Computed values

When B on Ga's site next to Mn on Ga's site in wurtzite GaN (P63mc) (charge 0, spin 2, about C1 symmetry, nucleus: B with 4 N at 1.62 to 1.68 Å, part of the defect, 3.14 Å from the atom with the most spin) is calculated with DD-PBE0 on HSE06 geometries, the isotropic ¹¹B hyperfine coupling a is 3.49 MHz, the axial ¹¹B hyperfine coupling b (A∥ = a + 2b) is 0.84 MHz, the quadrupole coupling eQVzz/h of ¹¹B is -0.24 MHz and the net spin on the atom (in its Voronoi cell) is 0.014 electrons.